Computed values

near-interface V_C for SiO2 on polar-face 4H-SiC (model 3), Si-coordinated site (CN = 4) in 4H-SiC, d = 6.4 Å from interface 1, (0001) Si face in contact with SiO2
functional: hybrid DFT (HSE06)
remark: one site in one model; this method missed its lab check
A_iso(29Si) of the atom with the highest spin population, q = +1: -157.5 MHz

interstitial H near the interface of SiO2 on Si(001) (model 2), 1.4 Å into the Si from interface 1, bonded to 2 Si at charge +1, bonded to 1 Si at charge -1
functional: hybrid DFT (HSE06)
remark: one site in one model; this method missed its lab check
A_iso(29Si) of the atom with the highest spin population, q = 0: -284.2 MHz

interstitial F in the Si4O5N2/Si(001) interface region, 0.6 Å from interface 2 in a-Si4O5N2, bonded to 1 Si for q = +1 and to 1 Si for q = -1
functional: hybrid DFT (HSE06)
remark: one site in one model; its rebonding leaves an atom further out short of a bond; this method missed its lab check
A_iso(29Si) of the atom with the highest spin population, q = 0: -108.2 MHz

O vacancy near the interface of SiO2 on Si3N4 (model 2), 2.2 Å from interface 1 in a-SiO2, coordinated by 2 Si
functional: hybrid DFT (HSE06)
remark: one site in one model; this method missed its lab check
A_iso(29Si) of the atom with the highest spin population, q = +1: -949.3 MHz